When wurtzite aluminum nitride is calculated with LDA, the bulk modulus K is 206 GPa. When AlN (P63mc) is measured, the bulk modulus is 210 GPa (wurtzite, 300 K).
We ran PBE+U on Ba$_5$MoMn$_4$O$_{15}$ in Cmmm, no. 65 and found that its lattice parameter along the a axis is 5.759 Å, its unit cell dimension b is 28.99 Å and its lattice parameter c is 3.982 Å.